Simulation summary

| compound | space group | functional | density of states within about 0.4 eV of the Fermi level [states/eV per atom] |
|---|---|---|---|
| Sn3C2Ge | Pm | r2SCAN+rVV10 | 0.088 |